- BiSb3SeTe5, sheet, +1% uniaxial strain in its plane, at right angles to a shortest lattice vector: HSE06@PBE calculated smallest valence-to-conduction band gap at the same k-point 1.403 eV
- Fe1 Hg1 Pt6 (space group P4/mmm): rMS-RPBEl (remark: doubtful: it includes the strain energy of another functional's geometry) formation energy from the elements -0.1 eV per atom
- O1 Zn1 (space group R3m): mBJ calculated band gap 2.6 eV [expt.: O1 Zn1 (P63mc): band gap 3.37 eV (300 K)]
- C₁₂H₁₀P₂Te₂ (space group P1), under an applied pressure of 6 GPa: SOGGA11-X calculated smallest valence-to-conduction band gap at the same k-point 2.556 eV
- Al4 Co1 Ni1 Ru2 (space group P4mm): MACE-MPA-0 (machine-learned potential) formation energy from the elements -0.7 eV per atom
- Cl6 Hf2 Li1 (space group P3̄1m), under an applied pressure of 1 GPa: HSE average volume per atom 21 Å^3/atom
- Co3 Si2 (space group R3̄m): GGA-PBEsol average volume per atom 12 Å^3/atom
- Mo1 Te8 Ti2 V1 (space group Pmm2): BEEF-vdW total magnetic moment per atom 0.1 Bohr magnetons per atom
- MgLaNi2Ga2 (space group P-3m1), +1.6% biaxial strain in the (0001) plane: SevenNet-l3i5 (machine-learned potential) average volume per atom 19 Å^3/atom
- Na4 O5 U1 (space group I4/m), +1.5% [001] uniaxial strain: GGA-PBEsol (remark: without LO-TO splitting) highest Γ-point phonon frequency 671 cm⁻¹
- Cr2 Nb1 O8 V1 (space group Pmmm), using the Ti₂NbVO₈ cell parameters: GGA-PBEsol mean NN distance 1.960 angstrom, average distance from the Cr site to its 6 nearest neighbors 1.967 angstrom
- Co1 O6 Pb2 Sb1 (space group Fm3̄m): PET-OMat-S (machine-learned potential) average volume per atom 13 Å^3/atom